First-principles data

According to r2SCAN, Al$_2$CS [I-42d] has a maximum directional lattice thermal conductivity at 300 K from the Boltzmann transport equation with r2SCAN of 69.46 W/m-K and a r2SCAN isotope effect P = (κ$_{pure}$ − κ$_{nat}$)/κ$_{nat}$ on the lattice thermal conductivity at 300 K of 1.83 %.